[DFT-PBEsol] monoclinic potassium hafnium zirconium oxide (K2HfZrO6) [Cm]: mean high-frequency relative permittivity = 3.879, static refractive index n(0) averaged over directions = 1.969
[DFT-PBEsol] monoclinic sodium silver gold carbide (Na3Ag2AuC6) [C2/m]: mean high-frequency relative permittivity = 4.513, static refractive index n(0) averaged over directions = 2.124